Calculated properties

When interstitial N2 in low-density a-InGaZnO4 (4.75 g/cm³) (at a site next to a void, relaxing in charge state 0 to molecular N2 with one N not bonded to any metal and the other bonded to Zn at 2.37 Å, Fermi level at the CBM, relative to N2 gas) is calculated with HISS (remark: a learned potential made the glass; not checked against measurements; without dispersion; one site in one model), the defect formation energy, q = 0 is -0.11 eV.
We ran RPBE//rev-vdW-DF2 on atomic oxygen adsorbed on molybdenum (110) with CO preadsorbed at 7.1 per nm² (simulation cell of 1.12 nm² in the surface plane) (remark: the same calculation in rev-vdW-DF2 missed its lab check on clean surfaces) and found that its formation energy (reference species: H2O(g), H2(g)) is -1.08 eV and its adsorption energy difference from the bare surface (positive if weaker) is 0.33 eV.
When CCHCHC(CC)CC on Ru(10-11) is calculated with optB88-vdW//rev-vdW-DF2 (remark: the same calculation in rev-vdW-DF2 missed its lab check), the formation energy (reference species: CH4(g), H2(g)) is 8.59 eV.